formula	space group	system	functional	net p spin on the atom (in its PAW sphere) [electrons]
monoclinic HfO2	No. 14	Os dopant on a Hf site (Os_Hf), charge 0, spin 1, about C1 symmetry, nucleus: O with 1 Os at 2.09 Å and 3 Hf at 2.16 to 2.29 Å, 2.09 Å from the atom with the most spin	HSE06	0.032